Calculated properties

Within PET-OMat-S (machine-learned potential), Mn2GaC MAX phase in P63/mmc is found to have a lowest q = 0 optical phonon frequency ν_opt (minus sign if imaginary) of 85.07 cm-1.

Within HSE06, CoCu2Sn2 in P-6m2 is found to have a theoretical energy gap of 0.00 eV.

AlTe in #225 (-0.75% strain applied along the [001] axis) was studied in PBEsol, where its lowest q = 0 optical phonon frequency ν_opt (minus sign if imaginary) equals 146.1 cm-1.

Al5As2Sb3 in #119 (biaxial ε∥ = +2%, (001) plane) was studied in LDA, where its theoretical energy gap equals 0.60 eV.

Within HSE06, Al6Zn2Co in #189 is found to have an electronic density of states near the Fermi level (within about 0.2 eV) of 0.306 states/eV per atom.

InAu4Ag2 in #8 was studied in HISS, where its theoretical energy gap equals 0.00 eV.

Within PBEsol, AlHg3La in #107 (biaxial ε∥ = -0.5%, (001) plane) is found to have an electronic density of states near the Fermi level (within about 0.2 eV) of 0.424 states/eV per atom, a strain energy Es of 0.293 meV atom⁻¹ and an avg. in-plane stress (+ = tension) of -0.407 GPa.

Within PBEsol, Tl2SrBa2AsP3 in #8 is found to have a cell volume per atom of 27.9 Å³/atom.

Sc2InYN4 in P2/m was studied in PBEsol (remark: without LO-TO splitting), where its highest optical phonon frequency at Γ equals 612 cm-1.

Within r2SCAN, Co9Ni2Ir in P-62m is found to have an enthalpy of formation of -0.02 eV per atom.

Experiment gives SnIr (P63/mmc) a = 3.988, c = 5.567 Å (NiAs type, 298 K). NiAs-type SnIr was studied in r2SCAN, where its lattice constant a equals 3.993 Å, its c-axis length equals 5.642 Å, its ρ_calc equals 13.25 g/cm^3 and its mean nearest-neighbour distance equals 2.703 Å.

Within PET-OMat-S (machine-learned potential), Hf2MoAu in P4/mmm is found to have a cell volume per atom of 18.9 Å³/atom.

Co8B3C in #89 was studied in HSE06 (remark: doubtful: it relaxed to a cell whose proportions differ from the given one's by over 8%), where its enthalpy of formation equals 0.03 eV per atom.

RhMnTiSi in #216 was studied in HISS, where its theoretical Eg (direct) equals 2.373 eV, its hole effective mass (harmonic mean over directions) equals 0.397 m_e, its arithmetic mean of the Voigt and Reuss shear moduli equals 166.1 GPa, its E_VRH equals 408.1 GPa, its C11 equals 466.1 GPa and its C12 equals 142.4 GPa.

Within HSE06, Rh4CuAl5 in P-6m2 is found to have a lowest q = 0 optical phonon frequency ν_opt (minus sign if imaginary) of 54.82 cm-1.

SnGe3S4 in P3m1 was studied in rVV10, where its ρ_calc equals 3.835 g/cm^3, its mean nearest-neighbour distance equals 2.507 Å, its lattice constant a equals 7.349 Å, its c-axis length equals 4.303 Å and its S-site bond length averaged over the 3 nearest neighbours equals 2.537 Å.

Within PET-MAD-S 1.6 (machine-learned potential), Au3BaSi in #107 is found to have an enthalpy of formation of -0.60 eV per atom.

Within PBEsol, PbSnSi2O8 in #65 (constrained to the SnGeSi2O8 lattice) is found to have a theoretical energy gap of 2.18 eV.

XeBr2 in #139 was studied in HSE06+D3, where its theoretical Eg (direct) equals 3.527 eV.

Within HSE06, SrYAl4 in F-43m (-1% biaxial strain in the (110) plane) is found to have a theoretical energy gap of 0.00 eV.

Ru2Lu in #227 was studied in WC, where its electronic density of states near the Fermi level (within about 0.2 eV) equals 1.134 states/eV per atom.

Lu2S2Te in Immm was studied in PBEsol, where its lowest q = 0 optical phonon frequency ν_opt (minus sign if imaginary) equals 34.46 cm-1.

Within HSE06, Heusler InCu2Sc in #225 (remark: without LO-TO splitting) is found to have a highest optical phonon frequency at Γ of 233 cm-1.

TeSeO4 in #26 was studied in LDA (remark: doubtful: it includes the strain energy of another functional's geometry), where its energy relative to the composition-weighted average of SeO2 and TeO2 in their Pmc21 forms equals -10.23 meV atom⁻¹.